When As substituting for Se (As_Se) in Mo3VS6Se2 (Imm2) (1 in every 4 substituted) is calculated with r2SCAN+D3(BJ), the density of states within about 0.4 eV of the Fermi level is 0.450 states/eV per atom.

When Bi substituting for Hf (Bi_Hf) (site 1 of 2) in ordered Hf0.75Zr0.25N (P63/mmc) (5.56% Bi-doped) is calculated with PBEsol, the density of states within about 0.4 eV of the Fermi level is 0.252 states/eV per atom.

We ran HSE06 on a neutral In vacancy (V_In) in Sc6In2N (Fm-3m) (36-atom simulation cell) and found that its density of states within about 0.4 eV of the Fermi level is 0.730 states/eV per atom.

When ZrTi3C2 (P-3m1) is calculated with PBEsol, the density of states within about 0.4 eV of the Fermi level is 0.858 states/eV per atom.

When vanadium substituting for Ti (site 1 of 3) in Ti5Mo2C7 (R-3m) (20% V-doped) is calculated with HSE06, the density of states within about 0.4 eV of the Fermi level is 0.207 states/eV per atom.

We ran LDA on Al substituting for Ni in Mn5Ni (P-62m) (25% Al) and found that its density of states within about 0.4 eV of the Fermi level is 1.242 states/eV per atom.

We ran r2SCAN on Ga substituting for Sn (Ga_Sn) (8-fold site) in Ni6Cu4Sn3Bi (Cm) (1 in every 9 substituted) and found that its density of states within about 0.4 eV of the Fermi level is 0.512 states/eV per atom.

When Au substituting for Pt (Au_Pt) in SrPt2GaAl (I-4m2) (1 in every 10 substituted) is calculated with PBEsol, the density of states within about 0.4 eV of the Fermi level is 0.465 states/eV per atom.

When In substituting for Nb (In_Nb) in NbS (niobium monosulfide) (P3m1) (1 in every 18 substituted) is calculated with r2SCAN+SOC, the density of states within about 0.4 eV of the Fermi level is 0.619 states/eV per atom.

We ran PBEsol on Sc substituting for Zr (Sc_Zr) (next to 2 Ni and 10 Si) in Zr2NiSi3 (Fmmm) (1 in every 8 substituted) and found that its density of states within about 0.4 eV of the Fermi level is 0.318 states/eV per atom.

When Ir substituting for Rh (Ir_Rh) (next to 12 Rh) in Rh3Pd (P4/mmm) (1 in every 24 substituted) is calculated with mBEEF, the density of states within about 0.4 eV of the Fermi level is 1.346 states/eV per atom.

We ran HSE12s on Sb substituting for Rh in VRh3 (Pm-3m) (1 in 24) and found that its density of states within about 0.4 eV of the Fermi level is 0.455 states/eV per atom.

When Nb substituting for vanadium (Nb_V) in Cr3Si-type V3Ni (1 in every 24 substituted) is calculated with PBEsol, the density of states within about 0.4 eV of the Fermi level is 1.320 states/eV per atom.

When P substituting for B (P_B) in NiB (nickel monoboride) (Cmcm) (1 in every 12 substituted) is calculated with r2SCAN, the density of states within about 0.4 eV of the Fermi level is 0.351 states/eV per atom.

When B substituting for Ge (B_Ge) in orthorhombic copper germanium selenide (1 in every 5 substituted) is calculated with PBEsol (remark: doubtful: it relaxed to a cell whose proportions differ from the given one's by over 8%), the density of states within about 0.4 eV of the Fermi level is 0.258 states/eV per atom.

When Lu substituting for Zr (Lu_Zr) (site 2 of 2) in Zr2Nb2WC5 (Cm) (1 in every 6 substituted) is calculated with HSE06, the density of states within about 0.4 eV of the Fermi level is 0.231 states/eV per atom.